First-principles data

According to DFT-PBEsol, the monoclinic BaCuBSe3 (001) surface (C2/m) (d_slab = 21.2 Å) has an electron affinity (EA) of 3.72 eV.
At the DFT (LDA) level, an isolated sheet of monoclinic BiSb5Se6Te3 (Cm) (2 monolayers) shows an electron affinity (EA) of 5.04 eV.
According to r²SCAN+D3(BJ)-ATM, the tetragonal calcium silicon nitride (110) surface (I-42d) (d_slab = 7.4 Å) has an electron affinity (EA) of 1.51 eV.
According to HSE12, a (100)-oriented surface of orthorhombic strontium molybdate(VI) (Cmcm) (d_slab = 3.8 Å) has an electron affinity (EA) of 2.15 eV.
According to HSEsol, a sheet of NiO2 has an electron affinity (EA) of 6.73 eV.
According to DFT-r2SCAN, the tetragonal MgBeSe2 (110) surface (I-42d) (d_slab = 6.0 Å) has an electron affinity (EA) of 3.18 eV.
At the optB88-vdW level, the trigonal ordered Sc0.5Al0.5N (11-20) surface (P3m1) (d_slab = 6.6 Å) shows an electron affinity (EA) of 2.06 eV.
According to LAK, the rhombohedral ordered Mg0.5Cd0.5Se (11-20) surface (R-3m) (d_slab = 3.9 Å) has an electron affinity (EA) of 3.95 eV.
At the DFT-PBEsol level, the trigonal CsHgBiF6 (11-20) surface (P312) (d_slab = 12.5 Å) shows an electron affinity (EA) of 3.24 eV.
At the PBEsol+D3 level, the orthorhombic gallium(II) oxide (010) surface (Immm) (d_slab = 6.0 Å) shows an electron affinity (EA) of 3.35 eV.
At the DFT-r2SCAN level, the tetragonal ordered Sr0.8Ca0.2O (001) surface (I4/m) (d_slab = 7.6 Å) shows an electron affinity (EA) of 0.87 eV.
According to DFT-HSE06, an isolated sheet of TiSn3S2Se6 has an electron affinity (EA) of 5.69 eV.